[HSE06] triclinic Mn2FeWO6 [P1]: calculated energy band gap = 2.21 eV
[HSE06] cubic Cs2LiPuF6 [Fm-3m]: calculated energy band gap = 4.07 eV
[HSE06] monoclinic RbTbP4O12 [P21/c] (remark: 4f levels left out): calculated energy band gap = 7.56 eV
[HSE06] hexagonal BaZnPb [P63/mmc]: calculated energy band gap = 0.00 eV
[HSE06] monoclinic Na3Sr2UTe6 [C2/m]: calculated energy band gap = 1.37 eV
[HSE06] Sr2MnAlO6 [Fm-3m]: calculated energy band gap = 0.00 eV
[HSE06] Ca4CeNp3N8 [R-3m]: calculated energy band gap = 0.80 eV
[HSE06] trigonal Cs3SrPu2Cl9 [P-3m1]: calculated energy band gap = 1.10 eV
[HSE06] cubic PtZr6Cl15 [Im-3m]: calculated energy band gap = 0.00 eV
[GW (G₀W₀@r2SCAN)] orthorhombic Ba2SrO3 [Immm]: calculated energy band gap = 4.14 eV
[r2SCAN+rVV10] orthorhombic La2AcSb3 [Immm]: calculated energy band gap = 0.00 eV
[HSE06] monoclinic NaNpBr5 [C2/c]: calculated energy band gap = 2.77 eV